Calculated properties

Al3AsSb2 [P3m1, trigonal], biaxially strained by +3% in the (11-20) plane; LDA (VWN) (remark: doubtful: it includes the strain energy of another functional's geometry); energy relative to the unstrained cell: 40.45 meV/atom
molybdenum mononitride [P63/mmc, hexagonal], +3% [11-20]/[1-100] shear strain; MACE-MPA-0 (machine-learned potential); energy relative to the unstrained cell: 5.482 meV/atom; shear stress: 5.884 GPa
NbTiO4 [Pmma, orthorhombic], uniaxially strained by -0.75% along [010]; MACE-MPA-0 (machine-learned potential); energy relative to the unstrained cell: 0.145 meV/atom; uniaxial stress, positive in tension: -0.319 GPa
ScAuGa [P63mc], -0.8% biaxial strain in the (0001) plane; PET-MAD-S 1.6 (machine-learned potential); energy relative to the unstrained cell: 1.425 meV/atom; mean in-plane stress, positive in tension: -1.562 GPa
Ti4CN3 [P4/mmm, tetragonal], uniaxially strained by +2% along [001]; PET-OMAD-S (machine-learned potential); energy relative to the unstrained cell: 5.732 meV/atom; uniaxial stress, positive in tension: 9.311 GPa
SnSi3 [P3m1], +0.8% uniaxial strain along [11-20]; LDA; energy relative to the unstrained cell: 0.381 meV/atom; uniaxial stress, positive in tension: 0.816 GPa
AlCuNi [Cm, monoclinic], uniaxially strained by +1.2% along [001]; MACE-MPA-0 (machine-learned potential); energy relative to the unstrained cell: 0.443 meV/atom; uniaxial stress, positive in tension: 0.879 GPa
tetragonal barium titanate, biaxially strained by +1.5% in the (001) plane; PBE; energy relative to the unstrained cell: 4.168 meV/atom; mean in-plane stress, positive in tension: 3.380 GPa